1. strontium peroxide (Cmcm): DFT-PBEsol relative energy E$_{rel}$ (reference: C2/c structure) 47.54 meV per atom